Simulation summary

Formula & Symmetry & System & Method & Remark & Result \\
\hline
F solute atom in the Σ9 (114)/[1$\bar{1}$0] symmetric tilt GB of face-centred cubic Ir & - & 1 solute atom per 1.25 nm² & r2SCAN & not checked against measurements; the parted cell's thin grains changed as it relaxed & E(solute at its most stable site on either fracture surface) − E(solute on a substitutional site in bulk Ir) -4.78 eV \\
porous methylated silica glass (SiCOH) containing two CH3 groups per three Si (modeled by Si$_{27}$C$_{18}$O$_{45}$H$_{54}$) & - & reaction Si-CH3 + HCl → Si-Cl + CH4 of one molecule with one Si-CH3 bond, saddle-point configuration for scission of one 1.84 Å bond selected as typical, 3 O and 1 C on the attacked Si, 3 H and 1 Si on the outgoing C, whose other bonds start at 111°, 111° and 112° to it & r2SCAN+rVV10 & the glass is a bond-switching model & net Bader charge of the silicon atom under attack 3.16 e; Bader charge q(C) of the leaving atom -0.45 e; q$_{Bader}$(Cl of the molecule) -0.71 e; Bader charge on the transferred H atom 0.09 e \\
4H-silicon carbide & - & substitutional Pd impurity at the Si site, at the h site of Si, total magnetic moment 1 μ_B for q = +1 and 2 μ_B for q = 0 & DD-r2SCAN + one-dimensional multiphonon theory with HSE06 coupling & from an extrapolated curve; other routes probably dominate; such values missed their lab check badly, and real capture can be far faster & σ$_{p}$(T = 300 K) for direct multiphonon capture of a hole at a defect of charge 0 2.7e-18 cm² \\
COOH(ads) on Al$_{3}$Ti(110) with Al termination & - & - & optB88-vdW//rev-vdW-DF2 & the same calculation in rev-vdW-DF2 missed its lab check & formation energy E$_{f}$ with respect to gaseous H$_{2}$O, CH$_{4}$ and H$_{2}$ 1.28 eV \\
fluorinated β-Ga$_{2}$O$_{3}$(010), θ(F) = 11.6 nm⁻² & - & reaction Ga(DME)* + 3 F* → Ga vacancy + GaF3(DME)(g) (DME = 1,2-dimethoxyethane) at a top Ga atom (originally bonded to 3 F and 2 O), surface area of 1.37 nm² per cell & RPBE//r2SCAN+rVV10 & not checked against measurements; the surface is metastable, as it has a lower form & energy change on desorption of the etch product 1.55 eV \\
the reaction Ru(Me-amd)2(CO)2(g) + 1/2 SiH(CH3)3(g) → Ru(s) + 1/2 Si(CH3)3(N(C(CH3)(NCH3))(CH3))(g) + 2 CH3NHCHCH2(g) + 2 CO(g) + 1/2 N2(g) & - & Me-amd: N,N'-dimethylacetamidinate & rev-vdW-DF2 & this method missed its lab check, putting depositions too far uphill & reaction energy without zero-point or thermal corrections 2.54 eV; Gibbs reaction energy at 200 °C, all gases at 1 bar each -0.08 eV; Gibbs reaction energy at 300 °C, all gases at 1 bar each -0.59 eV; Gibbs reaction energy at 400 °C, all gases at 1 bar each -1.10 eV \\
vapor-phase SiF$_{3}$(NCO) splitting into neutral SiF$_{3}$ and NCO fragments & - & - & PBE0-D3(BJ)//ωB97X-D3(BJ) & not checked against measurements & ΔE$_{diss}$(0 K) 5.36 eV \\
β-Si3N4 & P63/m & interstitial Mg, charge +2, no free-carrier scattering, 1e20 defects/cm³, averaged over directions & HSE06 (partly with r2SCAN force constants) + T-matrix and Boltzmann transport & the same calculation in r2SCAN missed its lab check on dopants that give free carriers; the defect's scattering is probably a little low; this method makes the pure crystal's conductivity far too high; a defect's relative effect may be much too large; rough, as an atom is too loosely held to be harmonic & lattice thermal conductivity suppression (1 − κ$_{L}$/κ$_{L}$,0) at 300 K 29 % \\
pristine rhodium (111) substrate & - & C atom (in C2CoNO3; bonded to O and Co, and to Rh of the surface; one of 2 alike) of reacted Co(CO)3(NO) (split into C2CoNO3 (on Rh) and CO (on Rh)), at a coverage of 1.01/nm² & RPBE ΔSCF on r2SCAN+rVV10 geometries & not checked against measurements; other products may be lower & XPS chemical shift of C 1s vs. C bonded to O and Co in the free Co(CO)$_{3}$(NO) molecule, corrected by adding the adsorbate-free surface's work function -3.08 eV \\
a 3-atom Pd cluster on W(110) & - & lowest flat-lying form & r2SCAN+rVV10 & - & shortest Pd-Pd distance in the cluster 2.81 Å; shortest interatomic distance to W in the surface 2.54 Å; Bader net charge on the supported cluster (positive = electron-deficient) -1.54 e; net Hirshfeld spin moment of the cluster 0.0 μ_B; E$_{adh}$, frozen free-cluster reference (positive = bound) 13.08 eV \\
amorphous InGaZnO4 & - & Ga atom (bonded to 5 O; 3.37 Å from the defect) at an O vacancy (charge +2; the missing O was bonded to 2 In and 1 Zn; nearest metals Zn at 2.1 Å, In at 2.2 Å, In at 2.4 Å, Ga at 3.1 Å and Ga at 3.4 Å) & HSE06 on r2SCAN geometries & such values missed their lab check; a learned potential made the glass; the sign means little, as η is near 1 & ⁷¹Ga NMR quadrupolar coupling parameter C_Q -10.7 MHz \\
a-In–Ga–Zn–O with cation ratio In:Ga:Zn = 2:1:1 & - & In atom (bonded to 5 O; 2.87 Å from the defect) at an O vacancy (charge +2; the missing O was bonded to 3 In and 1 Zn; nearest metals Zn at 2.1 Å, In at 2.2 Å, In at 2.8 Å, In at 2.9 Å and Ga at 3.1 Å) & r2SCAN & such values missed their lab check, which had only other elements; a learned potential made the glass; includes a lasting rearrangement of the glass & ¹¹⁵In quadrupole coupling C_Q (eQV_zz/h) 345 MHz; asymmetry η$_{Q}$ of the quadrupole coupling tensor 0.54 \\
AlBr$_{2}$* dissociation to AlBr* + Br* at the (111) surface of molybdenum & - & - & rev-vdW-DF2 & this method puts whole depositions too far uphill & ΔE$_{r}$ (each adsorbed species calculated separately) -0.46 eV \\
B-doped layered hexagonal GaN (8.33% of cation sites, layers held flat) & - & 0 GPa, Ga$_{44}$B$_{4}$N$_{48}$ quasirandom supercell, single configuration & HSE06 on r2SCAN+rVV10 geometries & this method missed its lab check & theoretical band gap E$_{g}$ (counting any defect levels) 3.19 eV \\
gas-phase conversion of ScCl$_{3}$ to Sc(SiH$_{3}$)Cl$_{2}$ via silylation by SiH$_{4}$ with release of HCl & - & - & CCSD(T)//ωB97X-D3(BJ) & not checked against measurements; the saddle lies below the separated products; its basis overbinds saddles with such heavy atoms, so the barrier is probably too low & singlet TS enthalpy relative to isolated reactants (T = 298 K) 157.7 kJ mol⁻¹ \\
a-In–Ga–Zn–O with cation ratio In:Ga:Zn = 4:2:3 & - & O atom (bonded to 4 In; 2.67 Å from the defect) at an O vacancy holding one H (charge -1; as H on metal; the missing O was bonded to 2 In and 2 Zn; nearest metals Zn at 1.8 Å, Zn at 1.9 Å, In at 2.1 Å, In at 2.5 Å and Zn at 3.6 Å) & r2SCAN & such values missed their lab check; a learned potential made the glass; it may ionize in a larger cell; metals trap two of the electrons, and in HSE06 such forms are almost never as stable as charge +1 & ¹⁷O QCC (C_Q) 1.75 MHz; asymmetry η$_{Q}$ of the quadrupole coupling tensor 0.27 \\